Simulation summary

| compound | case | theory | remark | result |
|---|---|---|---|---|
| In in place of Si at the interface of TiSi(111) on Si(001) | 0.56×10¹⁴ per cm² | DFT (r2SCAN) | a nearly equal site gives another shift; an idealized interface; this method failed its lab check | ΔSBH for electrons (doped − undoped) 0.08 eV |
| AuCu₃ on top of InGaP₂(110) | - | DFT (r2SCAN) | - | areal energy density of the interface 0.83 J m-2 |
| TaSi₂ on top of Si(001), with segregated Ag | - | DFT (r2SCAN) | - | areal energy density of the interface 1.60 J m-2 |
| film of YPtSb(110) on cubic C(111) | - | r²SCAN+rVV10 | - | shortest nearest-neighbor distance across the interface 2.16 Å |
| WP₂(111)/TiS₂(0001) stack | - | r²SCAN+rVV10 with HSE06 band edges | this method failed a lab check: a barrier's change between two metals on one substrate | Schottky barrier Φn 0.24 eV; Schottky barrier Φp 0.37 eV |
| Si₂CN₄(100) grown on RuSi(100) | - | r²SCAN+rVV10 with HSE06 band edges | - | band offset VBM(Si₂CN₄) − VBM(RuSi) -2.27 eV; band offset CBM(Si₂CN₄) − CBM(RuSi) 2.80 eV |
| Y₀.₆Ge₀.₄O₁.₇–4H-SiC interface | - | dielectric-dependent PBE0 | a learned potential made the glass | calculated Eg of the dielectric 5.757 eV |
| amorphous Si2Ta2O9 on SiGe3 | - | r²SCAN with hybrid band edges | a learned potential made the glass; this method failed its lab check | band offset CBM(Si₂Ta₂O₉) − CBM(SiGe₃) 1.589 eV; band offset VBM(SiGe₃) − VBM(Si₂Ta₂O₉) 4.35 eV |